Simulation summary

When tin monosulfide (SnS) (P-1) is calculated with r²SCAN+rVV10, the elastic stiffness constant C44 is 17.0 GPa, the elastic stiffness constant C55 is 16.3 GPa, the elastic stiffness constant C66 is 14.0 GPa, the elastic stiffness constant C14 is 6.5 GPa, the elastic stiffness constant C15 is 2.0 GPa and the elastic stiffness constant C16 is -1.5 GPa.
When NiMn2O6 (P-31m) is calculated with r²SCAN+U, the unsigned quadrupole coupling constant (QCC) of Mn is 13.6 MHz, the highest Mn NQR frequency is 4.07 MHz, the electric field gradient Vzz at O is -2.56 ×10²¹ V/m², the quadrupole asymmetry parameter for oxygen is 0.59, the unsigned quadrupole coupling constant (QCC) of O is 1.58 MHz and the highest O NQR frequency is 0.448 MHz.
When Nd(HF)(BF4)2F (P2_1/m) is calculated with r²SCAN, the fluorine 2p occupation number per atom is 5.5 and the occupied F 2p band centre relative to the VBM is -2.13 eV.
When Sr3AuN (Pm-3m) is calculated with r²SCAN+rVV10, the optical dielectric constant (real part, 633 nm) is 0.84 and the optical dielectric constant (imaginary part, 633 nm) is 3.6.
We ran r²SCAN on Y2Au4Zn3 (Cmce) and found that its mean Bader charge on yttrium atoms is 1.81 e, its mean Bader charge on gold atoms is -1.12 e and its mean Bader charge on zinc atoms is 0.28 e.
When DyNiZn (P-62m) is calculated with r²SCAN, the ρ × λ (worst axis) is 18.7 ×10⁻¹⁶ Ω m².
When AuAsSe (Cm) is calculated with r²SCAN+rVV10, the atomic volume is 22 Å³/atom.
When BaPbF4 (P4/mmm) is calculated with r²SCAN shifted to the HSE06 gap, the long-wavelength limit of the optical refractive index n∞ is 1.65, the high-frequency relative permittivity is 2.72, the RI at 589 nm is 1.67, the long-wavelength Δn is 0.003, the 589 nm birefringence is 0.004 and the V-number is 49.
When mercury(II) cyanamide (HgCN2) (P2_1/c) is calculated with r²SCAN+rVV10, the elastic stiffness constant C46 is -0.5 GPa.
We ran r²SCAN on YRhAl4Ge2 (R-3m) and found that its atomic volume is 19 Å³/atom.
When Cs2Sn2Se3 (P-1) is calculated with HSE06, the calculated smallest direct band-gap energy Eg,dir is 1.90 eV, the calculated E_gap with SO coupling is 1.79 eV and the calculated smallest direct gap including spin–orbit coupling (SOC) is 1.87 eV.
When BaSrSi (Pnma) is calculated with r²SCAN, the first-order pressure coefficient of the electronic gap is -56.3 meV/GPa, the calculated dE_g/d ln V is 1.63 eV, the calculated hydrostatic deformation potential of the lowest direct gap (dE/d ln V) is 1.63 eV and the incompressibility K is 29.0 GPa.
When Y8Mg (Fmmm) is calculated with r²SCAN, the DOS at the Fermi level is 0.91 per eV per atom.
We ran r²SCAN on Ba4AgAuO (Cmcm) and found that its ε2^inter(3 eV) is 4.8 and its ε2^inter(5 eV) is 4.2.
We ran r²SCAN on TaNi4Ga (C2/m) and found that its Ni–Ni nearest-neighbor distance is 2.53 Å, its closest Ni–Ga contact distance is 2.54 Å and its closest Ta–Ni contact distance is 2.54 Å.
We ran r²SCAN on MnRhAl2 (P4/mmm) and found that its ΔEf is -0.7 eV atom⁻¹.
When ScPt2In7 (I4/mmm) is calculated with r²SCAN, the closest Pt–In contact distance is 2.73 Å, the In–In nearest-neighbor distance is 3.15 Å and the closest Sc–In contact distance is 3.16 Å.
We ran r²SCAN on LaAuZn2 (F-43m) (remark: elastically unstable) and found that its elastic stiffness constant C11 is 96.3 GPa, its elastic stiffness constant C12 is 64.3 GPa and its elastic stiffness constant C44 is -11.3 GPa.
We ran r²SCAN on UFeGa (P-62m) and found that its gallium 4s occupation number per atom is 1.0, its DOS-weighted average of E − EF over occupied Ga 4s states is -6.77 eV, its gallium 4p occupation number per atom is 2.1 and its DOS-weighted average of E − EF over occupied Ga 4p states is -2.82 eV.
When Cs3Y3PuS8 (R-3m) is calculated with r²SCAN+rVV10, the Nv at 300 K is 7.2e+19 cm⁻³, the energy offset ΔE to the next same-spin valence band is 0.00 eV and the energy spacing ΔE between the α- and β-spin valence-band tops is 0.45 eV.
When Mg2Fe3Ge (P6_3/mmc) is calculated with r²SCAN, the ρ × λ (worst axis) is 54.2 ×10⁻¹⁶ Ω m².
We ran r²SCAN on Sr6Sn2N (P-3m1) and found that its mean Sr Bader volume is 23.0 Å^3, its mean Sn Bader volume is 63.1 Å^3 and its mean N Bader volume is 20.0 Å^3.
When Sc3Zr2Ni2 (C2/m) is calculated with r²SCAN, the compression modulus is 86 GPa.
We ran r²SCAN on Ru2TaIn (Fm-3m) and found that its compression modulus is 242 GPa.